Computed values

Within DFT-HSE06, the FrYO₂ (112̄0) surface (P6₃/mmc) (film 5.3 angstroms in thickness) is found to have a theoretical lowest direct bandgap of 2.329 eV. An isolated sheet of SnPt₃S₈ (P2/m) (1L) was studied in HSE12s, where its theoretical lowest direct bandgap equals 2.510 eV.